Calculated properties

amorphous Al0.79Si0.16Ti0.05O1.6 was studied in r2SCAN+rVV10 (remark: a learned potential made the glass; this method failed its lab check; its conductivities tend to be low), where its thermal conductivity at 100 K from Allen-Feldman theory equals 0.530 W/(m K), its thermal conductivity at 150 K from Allen-Feldman theory equals 0.832 W/(m K), its thermal conductivity at 200 K from Allen-Feldman theory equals 1.06 W/(m K), its thermal conductivity at 250 K from Allen-Feldman theory equals 1.23 W/(m K), its thermal conductivity at 400 K from Allen-Feldman theory equals 1.52 W/(m K) and its thermal conductivity at 500 K from Allen-Feldman theory equals 1.62 W/(m K). Within r2SCAN+rVV10, amorphous La0.37Hf0.34Al0.29O1.67 (remark: a learned potential made the glass; this method failed its lab check; its conductivities tend to be low) is found to have a thermal conductivity at 600 K from Allen-Feldman theory of 0.866 W/(m K). Within r2SCAN+rVV10, amorphous Al0.59Ti0.29Zr0.12O1.71 (remark: a learned potential made the glass; this method failed its lab check; its conductivities tend to be low) is found to have a thermal conductivity at 100 K from Allen-Feldman theory of 0.518 W/(m K), a thermal conductivity at 150 K from Allen-Feldman theory of 0.799 W/(m K), a thermal conductivity at 200 K from Allen-Feldman theory of 1.02 W/(m K), a thermal conductivity at 250 K from Allen-Feldman theory of 1.18 W/(m K), a thermal conductivity at 400 K from Allen-Feldman theory of 1.44 W/(m K) and a thermal conductivity at 500 K from Allen-Feldman theory of 1.53 W/(m K). Within r2SCAN+rVV10, amorphous Al0.62Si0.28Zr0.1O1.69 (remark: a learned potential made the glass; this method failed its lab check; its conductivities tend to be low) is found to have a thermal conductivity at 100 K from Allen-Feldman theory of 0.472 W/(m K), a thermal conductivity at 150 K from Allen-Feldman theory of 0.711 W/(m K), a thermal conductivity at 200 K from Allen-Feldman theory of 0.890 W/(m K), a thermal conductivity at 250 K from Allen-Feldman theory of 1.02 W/(m K), a thermal conductivity at 400 K from Allen-Feldman theory of 1.24 W/(m K) and a thermal conductivity at 500 K from Allen-Feldman theory of 1.32 W/(m K). amorphous Ge0.28Se0.53S0.19 was studied in r2SCAN+rVV10 (remark: a learned potential made the glass; this method failed its lab check; its conductivities tend to be low), where its thermal conductivity at 100 K from Allen-Feldman theory equals 0.126 W/(m K), its thermal conductivity at 150 K from Allen-Feldman theory equals 0.135 W/(m K), its thermal conductivity at 200 K from Allen-Feldman theory equals 0.140 W/(m K), its thermal conductivity at 250 K from Allen-Feldman theory equals 0.142 W/(m K), its thermal conductivity at 400 K from Allen-Feldman theory equals 0.145 W/(m K) and its thermal conductivity at 500 K from Allen-Feldman theory equals 0.145 W/(m K). Within r2SCAN+rVV10, amorphous Ga0.11Ge0.19Te0.58Se0.12 (remark: a learned potential made the glass; this method failed its lab check; its conductivities tend to be low) is found to have a thermal conductivity at 100 K from Allen-Feldman theory of 0.123 W/(m K), a thermal conductivity at 150 K from Allen-Feldman theory of 0.127 W/(m K), a thermal conductivity at 200 K from Allen-Feldman theory of 0.129 W/(m K), a thermal conductivity at 250 K from Allen-Feldman theory of 0.130 W/(m K), a thermal conductivity at 400 K from Allen-Feldman theory of 0.131 W/(m K) and a thermal conductivity at 500 K from Allen-Feldman theory of 0.132 W/(m K). amorphous Sb0.4Se0.47S0.13 was studied in r2SCAN+rVV10 (remark: a learned potential made the glass; this method failed its lab check; its conductivities tend to be low), where its thermal conductivity at 100 K from Allen-Feldman theory equals 0.163 W/(m K), its thermal conductivity at 150 K from Allen-Feldman theory equals 0.175 W/(m K), its thermal conductivity at 200 K from Allen-Feldman theory equals 0.180 W/(m K), its thermal conductivity at 250 K from Allen-Feldman theory equals 0.183 W/(m K), its thermal conductivity at 400 K from Allen-Feldman theory equals 0.185 W/(m K) and its thermal conductivity at 500 K from Allen-Feldman theory equals 0.186 W/(m K). Within r2SCAN+rVV10, amorphous Ge0.35Sb0.15S0.5 (remark: a learned potential made the glass; this method failed its lab check; its conductivities tend to be low) is found to have a thermal conductivity at 600 K from Allen-Feldman theory of 0.205 W/(m K). Within r2SCAN+rVV10, amorphous Ge50Sn15S35 (remark: a learned potential made the glass; this method failed its lab check; its conductivities tend to be low) is found to have a thermal conductivity at 100 K from Allen-Feldman theory of 0.224 W/(m K), a thermal conductivity at 150 K from Allen-Feldman theory of 0.249 W/(m K), a thermal conductivity at 200 K from Allen-Feldman theory of 0.261 W/(m K), a thermal conductivity at 250 K from Allen-Feldman theory of 0.266 W/(m K), a thermal conductivity at 400 K from Allen-Feldman theory of 0.273 W/(m K) and a thermal conductivity at 500 K from Allen-Feldman theory of 0.275 W/(m K). amorphous Si67H20C13 at 2.402 g/cm³ was studied in r2SCAN+rVV10 (remark: a learned potential made the glass; the alloy has partly unmixed; this method failed its lab check; its conductivities tend to be low), where its thermal conductivity at 100 K from Allen-Feldman theory equals 0.373 W/(m K), its thermal conductivity at 150 K from Allen-Feldman theory equals 0.498 W/(m K), its thermal conductivity at 200 K from Allen-Feldman theory equals 0.573 W/(m K), its thermal conductivity at 250 K from Allen-Feldman theory equals 0.619 W/(m K), its thermal conductivity at 400 K from Allen-Feldman theory equals 0.681 W/(m K) and its thermal conductivity at 500 K from Allen-Feldman theory equals 0.699 W/(m K). amorphous Ge0.42As0.27Se0.31 was studied in r2SCAN+rVV10 (remark: a learned potential made the glass; this method failed its lab check; its conductivities tend to be low), where its thermal conductivity at 100 K from Allen-Feldman theory equals 0.183 W/(m K), its thermal conductivity at 150 K from Allen-Feldman theory equals 0.197 W/(m K), its thermal conductivity at 200 K from Allen-Feldman theory equals 0.203 W/(m K), its thermal conductivity at 250 K from Allen-Feldman theory equals 0.206 W/(m K), its thermal conductivity at 400 K from Allen-Feldman theory equals 0.210 W/(m K) and its thermal conductivity at 500 K from Allen-Feldman theory equals 0.211 W/(m K). amorphous Ga0.52Si0.28W0.2O1.94 was studied in r2SCAN+rVV10 (remark: a learned potential made the glass; the cells have voids; this method failed its lab check; its conductivities tend to be low), where its thermal conductivity at 100 K from Allen-Feldman theory equals 0.321 W/(m K), its thermal conductivity at 150 K from Allen-Feldman theory equals 0.410 W/(m K), its thermal conductivity at 200 K from Allen-Feldman theory equals 0.467 W/(m K), its thermal conductivity at 250 K from Allen-Feldman theory equals 0.506 W/(m K), its thermal conductivity at 400 K from Allen-Feldman theory equals 0.576 W/(m K) and its thermal conductivity at 500 K from Allen-Feldman theory equals 0.600 W/(m K). Within r2SCAN+rVV10, amorphous In0.66Hf0.28Zn0.06O1.61 (remark: a learned potential made the glass; this method failed its lab check; its conductivities tend to be low) is found to have a thermal conductivity at 100 K from Allen-Feldman theory of 0.431 W/(m K), a thermal conductivity at 150 K from Allen-Feldman theory of 0.571 W/(m K), a thermal conductivity at 200 K from Allen-Feldman theory of 0.671 W/(m K), a thermal conductivity at 250 K from Allen-Feldman theory of 0.741 W/(m K), a thermal conductivity at 400 K from Allen-Feldman theory of 0.848 W/(m K) and a thermal conductivity at 500 K from Allen-Feldman theory of 0.880 W/(m K). Within r2SCAN+rVV10, amorphous Si68Ca32 oxynitride with 58% N (remark: a learned potential made the glass; this method failed its lab check; its conductivities tend to be low) is found to have a thermal conductivity at 100 K from Allen-Feldman theory of 0.447 W/(m K), a thermal conductivity at 150 K from Allen-Feldman theory of 0.657 W/(m K), a thermal conductivity at 200 K from Allen-Feldman theory of 0.807 W/(m K), a thermal conductivity at 250 K from Allen-Feldman theory of 0.914 W/(m K), a thermal conductivity at 400 K from Allen-Feldman theory of 1.10 W/(m K) and a thermal conductivity at 500 K from Allen-Feldman theory of 1.16 W/(m K). amorphous boron-nitrogen-hydrogen (64 at.% B, 7 at.% N and 29 at.% H, ρ = 2.025 g/cm³) was studied in r2SCAN+rVV10 (remark: a learned potential made the glass; this method failed its lab check; its conductivities tend to be low), where its thermal conductivity at 100 K from Allen-Feldman theory equals 0.349 W/(m K), its thermal conductivity at 150 K from Allen-Feldman theory equals 0.564 W/(m K), its thermal conductivity at 200 K from Allen-Feldman theory equals 0.750 W/(m K), its thermal conductivity at 250 K from Allen-Feldman theory equals 0.904 W/(m K), its thermal conductivity at 400 K from Allen-Feldman theory equals 1.20 W/(m K) and its thermal conductivity at 500 K from Allen-Feldman theory equals 1.31 W/(m K). amorphous Ge0.05Se0.63S0.32 was studied in r2SCAN+rVV10 (remark: a learned potential made the glass; this method failed its lab check; its conductivities tend to be low), where its thermal conductivity at 600 K from Allen-Feldman theory equals 0.123 W/(m K). Within r2SCAN+rVV10, amorphous Sn51Ga27Si12Zn10 oxide (remark: a learned potential made the glass; this method failed its lab check; its conductivities tend to be low) is found to have a thermal conductivity at 600 K from Allen-Feldman theory of 0.887 W/(m K). amorphous Hf0.62Si0.27Zr0.11O2 was studied in r2SCAN+rVV10 (remark: a learned potential made the glass; this method failed its lab check; its conductivities tend to be low), where its thermal conductivity at 600 K from Allen-Feldman theory equals 0.838 W/(m K). Within r2SCAN+rVV10, amorphous Ga0.5Si0.3W0.2O1.95 (remark: a learned potential made the glass; this method failed its lab check; its conductivities tend to be low) is found to have a thermal conductivity at 100 K from Allen-Feldman theory of 0.336 W/(m K), a thermal conductivity at 150 K from Allen-Feldman theory of 0.429 W/(m K), a thermal conductivity at 200 K from Allen-Feldman theory of 0.488 W/(m K), a thermal conductivity at 250 K from Allen-Feldman theory of 0.528 W/(m K), a thermal conductivity at 400 K from Allen-Feldman theory of 0.598 W/(m K) and a thermal conductivity at 500 K from Allen-Feldman theory of 0.622 W/(m K). Within r2SCAN+rVV10, amorphous Hf0.52Sr0.19Si0.18Zr0.11O1.81 (remark: a learned potential made the glass; this method failed its lab check; its conductivities tend to be low) is found to have a thermal conductivity at 100 K from Allen-Feldman theory of 0.359 W/(m K), a thermal conductivity at 150 K from Allen-Feldman theory of 0.476 W/(m K), a thermal conductivity at 200 K from Allen-Feldman theory of 0.561 W/(m K), a thermal conductivity at 250 K from Allen-Feldman theory of 0.622 W/(m K), a thermal conductivity at 400 K from Allen-Feldman theory of 0.721 W/(m K) and a thermal conductivity at 500 K from Allen-Feldman theory of 0.752 W/(m K). amorphous Ge0.31Sb0.31Se0.38 was studied in r2SCAN+rVV10 (remark: a learned potential made the glass; this method failed its lab check; its conductivities tend to be low), where its thermal conductivity at 600 K from Allen-Feldman theory equals 0.166 W/(m K). Within r2SCAN+rVV10, amorphous Zn30Ga29In22Zr19 oxide (remark: a learned potential made the glass; this method failed its lab check; its conductivities tend to be low) is found to have a thermal conductivity at 600 K from Allen-Feldman theory of 0.949 W/(m K). Within r2SCAN+rVV10, amorphous Ta0.6Zr0.4O2.3 (remark: a learned potential made the glass; this method failed its lab check; its conductivities tend to be low) is found to have a thermal conductivity at 600 K from Allen-Feldman theory of 0.933 W/(m K). amorphous Se-Si (40 at.% Si, balance Se) was studied in r2SCAN+rVV10 (remark: a learned potential made the glass; this method failed its lab check; its conductivities tend to be low), where its thermal conductivity at 100 K from Allen-Feldman theory equals 0.138 W/(m K), its thermal conductivity at 150 K from Allen-Feldman theory equals 0.155 W/(m K), its thermal conductivity at 200 K from Allen-Feldman theory equals 0.166 W/(m K), its thermal conductivity at 250 K from Allen-Feldman theory equals 0.173 W/(m K), its thermal conductivity at 400 K from Allen-Feldman theory equals 0.183 W/(m K) and its thermal conductivity at 500 K from Allen-Feldman theory equals 0.185 W/(m K).